Simulation summary

With HSE, we obtain for a Ca substitutional on Hf (CaHf) in monoclinic HfO2 (charge -1, spin 1/2, about C1 symmetry, nucleus: O with 2 Hf at 2.09 to 2.20 Å and 1 Ca at 2.28 Å, with the most spin) (remark: this charge is never the stable one) a ¹⁷O principal hyperfine coupling constant (smallest in magnitude) of 81.4 MHz, a ¹⁷O principal hyperfine coupling constant (middle by magnitude) of 82.4 MHz, an oxygen-17 hyperfine interaction tensor eigenvalue farthest from zero of -290 MHz and a core-polarisation term of the isotropic ¹⁷O HFCC of 105 MHz. Calculations on the Cl–Ge complex (ClO–GeAl) in corundum (Al2O3) (charge +1, spin 1/2, about C1 symmetry, nucleus: O with 3 Al at 1.86 to 1.97 Å and 1 Ge at 2.21 Å, 2.21 Å from the atom with the most spin) with HSE (remark: this charge is never the stable one) yield a ¹⁷O principal hyperfine coupling constant (smallest in magnitude) of -24.9 MHz, a ¹⁷O principal hyperfine coupling constant (middle by magnitude) of -25.1 MHz, an oxygen-17 hyperfine interaction tensor eigenvalue farthest from zero of -50.3 MHz and a core-polarisation term of the isotropic ¹⁷O HFCC of 6.42 MHz. Calculations on La on Zr's site next to a vacancy of O in monoclinic ZrO2 (P21/c) (charge -2, spin 1/2, on the O site with 3 Zr at a mean 2.09 Å, about C1 symmetry, nucleus: O with 4 Zr at 2.11 to 2.46 Å, 2.46 Å from the atom with the most spin) with HSE yield a ¹⁷O principal hyperfine coupling constant (smallest in magnitude) of -4.92 MHz, a ¹⁷O principal hyperfine coupling constant (middle by magnitude) of -5.39 MHz, an oxygen-17 hyperfine interaction tensor eigenvalue farthest from zero of -8.06 MHz and a core-polarisation term of the isotropic ¹⁷O HFCC of 0.52 MHz. With HSE, we obtain for Al on Si's site next to Sn on Si's site in α-quartz SiO2 (P3221) (charge +1, spin 1, about C1 symmetry, nucleus: O with 1 Al at 1.81 Å and 1 Sn at 2.05 Å, with the most spin) (remark: HSE06, which gave the structure, may spread the hole too far) a ¹⁷O principal hyperfine coupling constant (smallest in magnitude) of 40.2 MHz, a ¹⁷O principal hyperfine coupling constant (middle by magnitude) of 43.0 MHz, an oxygen-17 hyperfine interaction tensor eigenvalue farthest from zero of -153 MHz and a core-polarisation term of the isotropic ¹⁷O HFCC of 55.2 MHz. With HSE, we obtain for the F–F complex (FO–FO) in C-type Y2O3 (charge -1, spin 1/2, about C1 symmetry, nucleus: O with 4 Y at 2.22 to 2.29 Å, 4.06 Å from the atom with the most spin) a ¹⁷O principal hyperfine coupling constant (smallest in magnitude) of -9.50 MHz, a ¹⁷O principal hyperfine coupling constant (middle by magnitude) of -9.78 MHz, an oxygen-17 hyperfine interaction tensor eigenvalue farthest from zero of -19.1 MHz and a core-polarisation term of the isotropic ¹⁷O HFCC of 2.01 MHz. With HSE, we obtain for the Y–H complex (Y(Zr)–H(i)) in ordered Hf0.5Zr0.5O2 (Pc) (polar orthorhombic phase, Hf and Zr in alternate (001) planes, charge -1, spin 1/2, about C1 symmetry, nucleus: O with 1 H at 1.01 Å, 2 Hf at 2.11 to 2.25 Å and 1 Y at 2.36 Å, 3.32 Å from the atom with the most spin) (remark: this charge is never the stable one) a ¹⁷O principal hyperfine coupling constant (smallest in magnitude) of -71.5 MHz, a ¹⁷O principal hyperfine coupling constant (middle by magnitude) of -71.8 MHz, an oxygen-17 hyperfine interaction tensor eigenvalue farthest from zero of -106 MHz and a core-polarisation term of the isotropic ¹⁷O HFCC of 8.26 MHz. Calculations on the Na–S complex (NaZn–SO) in ZnO (charge 0, spin 1/2, about C3v symmetry, nucleus: O with 4 Zn at 1.96 to 1.98 Å, 3.21 Å from the atom with the most spin, mean of 3 alike) with HSE (remark: this charge is never the stable one) yield a ¹⁷O principal hyperfine coupling constant (smallest in magnitude) of -0.04 MHz, a ¹⁷O principal hyperfine coupling constant (middle by magnitude) of -0.06 MHz, an oxygen-17 hyperfine interaction tensor eigenvalue farthest from zero of -25.8 MHz and a core-polarisation term of the isotropic ¹⁷O HFCC of 7.36 MHz. With HSE, we obtain for a Pd substitutional on Ga (PdGa) in β-Ga2O3 (charge 0, spin 1/2, on the Ga site with 6 O at a mean 2.00 Å, about C1 symmetry, nucleus: O with 2 Ga at 1.81 to 1.89 Å and 1 Pd at 2.17 Å, 2.17 Å from the atom with the most spin) a ¹⁷O principal hyperfine coupling constant (smallest in magnitude) of -64.2 MHz, a ¹⁷O principal hyperfine coupling constant (middle by magnitude) of -64.2 MHz, an oxygen-17 hyperfine interaction tensor eigenvalue farthest from zero of -143 MHz and a core-polarisation term of the isotropic ¹⁷O HFCC of 21.4 MHz.